Simulation summary

r2SCAN + Boltzmann transport with a constant mean free path run on In2PdCa (No. 63), r2SCAN-optimized geometry with lattice parameters a < c < b (remark: this method missed its lab check; a component's sign depends on the scattering that is assumed; the bands' parts of the mean Hall coefficient nearly cancel, so unequal scattering could change even its sign) finished: initial slope dρ_H/dB of the ordinary Hall resistivity for B ∥ a at 295 K (negative if electron-like) = -0.636 ×10⁻¹⁰ m³/C, low-field Hall coefficient R0 for H ∥ b at T = 295 K = 4.17 ×10⁻¹⁰ m³/C, ordinary part of the weak-field Hall coefficient at 295 K for H//c (RH < 0 if electron-like) = -1.05 ×10⁻¹⁰ m³/C, directionally averaged low-field Hall coefficient R0 at T = 295 K = 0.827 ×10⁻¹⁰ m³/C
r2SCAN+SOC + Boltzmann transport with a constant mean free path run on Hf2Al (I4/mcm), r2SCAN structure (remark: the same calculation in r2SCAN missed its lab check; so anisotropic that a polycrystal's value can lie far from the mean) finished: initial slope dρ_H/dB of the ordinary Hall resistivity for B ∥ a at 295 K (negative if electron-like) = 0.326 ×10⁻¹⁰ m³/C, ordinary part of the weak-field Hall coefficient at 295 K for H//c (RH < 0 if electron-like) = 4.26 ×10⁻¹⁰ m³/C, directionally averaged low-field Hall coefficient R0 at T = 295 K = 1.64 ×10⁻¹⁰ m³/C
r2SCAN+SOC + Boltzmann transport with a constant relaxation time run on GaAu2Mg (No. 194), at the r2SCAN equilibrium geometry (remark: the same calculation in r2SCAN missed its lab check on Hall coefficients for a constant mean free path; so anisotropic that a polycrystal's value can lie far from the mean) finished: initial slope dρ_H/dB of the ordinary Hall resistivity for B ∥ a at 295 K (negative if electron-like) = 2.84 ×10⁻¹⁰ m³/C, ordinary part of the weak-field Hall coefficient at 295 K for H//c (RH < 0 if electron-like) = 0.575 ×10⁻¹⁰ m³/C, directionally averaged low-field Hall coefficient R0 at T = 295 K = 2.09 ×10⁻¹⁰ m³/C
r2SCAN+SOC + Boltzmann transport with a constant relaxation time run on IrLaSi (No. 198), at the r2SCAN equilibrium geometry (remark: the same calculation in r2SCAN missed its lab check on Hall coefficients for a constant mean free path) finished: low-field ordinary Hall constant at 295 K (positive if hole-like) = 6.17 ×10⁻¹⁰ m³/C